DFT results

Crystal  Case  Method  Remark  Bader charge on the reacting O atom in the transition state [e]  Bader charge on the reacting Si atom in the transition state [e]  Bader charge on the reacting W atom in the transition state [e]  Bader charge on the reacting Cl atom in the transition state [e]
amorphous SiO2 with 4.1 OH/nm²  reaction O-[C3H9Si]* + WCl5 → O-WCl4* + [C3H9Si]Cl at a full inhibitor layer of (dimethylamino)trimethylsilane (bound by SiMe3(NMe2) + H* → SiC3H9* + C2H7N; 2.8 per nm²), less one molecule per cell,, 1.45 nm² cell  r²SCAN+rVV10  an unconfirmed saddle; one patch of a glass that a learned potential made; the slab has a lower form  -1.43  2.83  2.43  -0.57